DFT results

| compound | case | functional | remark | result |
|---|---|---|---|---|
| Al(CH3CH(CH2)CH3)Cl2 adsorbed on Al-terminated D023-ZrAl3(110) | - | rev-vdW-DF2 | this method missed its lab check | adsorption energy, with more negative values meaning stronger binding -2.10 eV; formation energy w.r.t. Al(s) + CH$_{4}$(g) + HCl(g) + H$_{2}$(g) -1.71 eV |
| B$_{2}$H$_{6}$ on α-cristobalite SiO$_{2}$ (101) with 4.9 F per square nanometre | molecular adsorption, coverage 0.61 nm⁻² | r2SCAN+rVV10 | not checked against measurements | E$_{ad}$ (negative values indicate attraction to the surface) -0.25 eV |
| Ru(C6H6)(tmm) adsorbed on Ru(0001) precovered with 10.1 O per nm² | 1.59 nm² cell, tmm: trimethylenemethane | rev-vdW-DF2 | this method missed its lab check on clean surfaces | adsorption energy, with more negative values meaning stronger binding -1.06 eV; change in E$_{ads}$ with respect to the pristine surface (positive = less strongly bound) 0.68 eV |
| EtNH2 adsorbed on bare monoclinic HfO2(-111) | molecular adsorption, coverage 0.76 nm⁻² | rev-vdW-DF2//r2SCAN+rVV10 | - | E$_{ad}$ (negative values indicate attraction to the surface) -1.51 eV |
| CH3I adsorbed on Si/Ti-terminated C54-TiSi2(131) (axes a < b < c) | - | rev-vdW-DF2 | this method missed its lab check | adsorption energy, with more negative values meaning stronger binding -1.09 eV; E$_{form}$ (ref. CH$_{4}$(g), HI(g), H$_{2}$(g)) -0.43 eV |
| NiCp2 adsorbed on Ni/Si-terminated NiSi(111) precovered with 5.2 CH3 per nm² | 1.54 nm² cell | optB88-vdW//rev-vdW-DF2 | the same calculation in rev-vdW-DF2 missed its lab check on clean surfaces | adsorption energy, with more negative values meaning stronger binding -0.56 eV; change in E$_{ads}$ with respect to the pristine surface (positive = less strongly bound) 1.34 eV |
| CH3N(CH3)CH2CHNCH3 adsorbed on Al-terminated Ni2Al3(10-11) | - | RPBE//rev-vdW-DF2 | the same calculation in rev-vdW-DF2 missed its lab check | adsorption energy, with more negative values meaning stronger binding -1.58 eV; E$_{form}$ (ref. CH$_{4}$(g), NH$_{3}$(g), H$_{2}$(g)) 5.39 eV |
| Al(CH$_{3}$)$_{3}$ on Al-precovered Mo(321) (5.4 Al/nm²) | periodic surface cell of 1.11 square nanometres | RPBE//rev-vdW-DF2 | the same calculation in rev-vdW-DF2 missed its lab check on clean surfaces; an adsorbed state may be short-lived; it may split as it lands | adsorption energy, with more negative values meaning stronger binding -0.36 eV; change in E$_{ads}$ with respect to the pristine surface (positive = less strongly bound) 0.93 eV |
| SiH3(NMe2) adsorbed on amorphous Ta2O5 with 4.7 OH per nm² | molecular adsorption, coverage 0.79 nm⁻² | r2SCAN+rVV10 | not checked against measurements; one small patch, and a learned potential made the glass; the surface is metastable, as it has a lower form | E$_{ad}$ (negative values indicate attraction to the surface) -1.29 eV |
| N$_{2}$ on EtCp-precovered Ir(111) (1.9 EtCp/nm²) | periodic surface cell of 1.61 square nanometres | r2SCAN+rVV10//rev-vdW-DF2 | the same calculation in rev-vdW-DF2 missed its lab check on clean surfaces | adsorption energy, with more negative values meaning stronger binding -0.65 eV |
| Pt(MeCp)Me3 adsorbed on Ge(100)-(2×1), with one OH and one H on each dimer, and every OH on the same side of the row | coverage 0.78 per nm², intact | ωB97M-V//r2SCAN+rVV10 | not checked against measurements | E$_{ad}$ (negative values indicate attraction to the surface) -0.72 eV |
| AlCl3 adsorbed on Al-terminated RuAl(100) precovered with 2.5 (EtCp) per nm² | 1.61 nm² cell | rev-vdW-DF2 | this method missed its lab check on clean surfaces; the search may have missed a lower arrangement of the layer | adsorption energy, with more negative values meaning stronger binding -1.74 eV |